Calculated properties

Ti$_{2}$HfSi [Cmcm]
functional: r2SCAN meta-GGA
shortest Ti–Si distance: 2.58 Å
shortest Hf–Si distance: 2.74 Å

Pt$_{2}$La$_{5}$Sb [I4/mcm]
functional: r2SCAN meta-GGA
shortest La–Pt distance: 3.04 Å
shortest La–Sb distance: 3.48 Å

Ru$_{3}$Hf$_{5}$ [P4/mmm]
functional: r2SCAN meta-GGA
shortest Hf–Ru distance: 2.80 Å

CaMg3O4 [Pmmm]
functional: r2SCAN meta-GGA
shortest Mg–O distance: 2.08 Å
shortest Ca–O distance: 2.21 Å

HfK$_{2}$Ge$_{2}$O$_{7}$ [C2/c]
functional: r2SCAN meta-GGA
shortest Ge–O distance: 1.73 Å
shortest Hf–O distance: 2.06 Å
shortest K–O distance: 2.68 Å

Ru$_{5}$V$_{2}$As [Pbam]
functional: r2SCAN meta-GGA
shortest Ru–As distance: 2.47 Å
shortest V–Ru distance: 2.51 Å

IrNb$_{2}$Ti$_{3}$ [Cmmm]
functional: r2SCAN meta-GGA
shortest Ti–Ir distance: 2.67 Å
shortest Ti–Nb distance: 2.69 Å

SnPd$_{2}$Ba$_{5}$ [I4/mcm]
functional: r2SCAN meta-GGA
NN Pd–Pd separation: 2.89 Å
shortest Ba–Pd distance: 3.36 Å
shortest Ba–Sn distance: 3.70 Å

AlAuCa [P-62m]
functional: r2SCAN meta-GGA
shortest Au–Al distance: 2.72 Å
shortest Ca–Au distance: 3.00 Å

Al$_{3}$Ir$_{2}$Rh [P4/mmm]
functional: r2SCAN meta-GGA
shortest Rh–Al distance: 2.57 Å
shortest Ir–Al distance: 2.59 Å

Ti5NbC3 [C2/m]
functional: r2SCAN meta-GGA
shortest Ti–C distance: 2.10 Å
shortest Nb–C distance: 2.14 Å

K2Li2SiO4 [P-1]
functional: r2SCAN meta-GGA
shortest Si–O distance: 1.61 Å
shortest Li–O distance: 1.85 Å
shortest K–O distance: 2.63 Å

Rh$_{7}$Sc$_{4}$Sb$_{6}$ [Im-3m]
functional: r2SCAN meta-GGA
shortest Rh–Sb distance: 2.66 Å
shortest Sc–Rh distance: 3.02 Å

Al$_{6}$Cu$_{4}$La [P-6m2]
functional: r2SCAN meta-GGA
shortest Cu–Al distance: 2.46 Å
shortest La–Al distance: 3.20 Å

Rh2CuAl8 [C2/m]
functional: r2SCAN meta-GGA
NN Al–Al separation: 2.48 Å
shortest Cu–Al distance: 2.50 Å
shortest Rh–Al distance: 2.51 Å

Al$_{4}$GaPd$_{2}$ [R-3m]
functional: r2SCAN meta-GGA
shortest Pd–Ga distance: 2.51 Å
shortest Pd–Al distance: 2.54 Å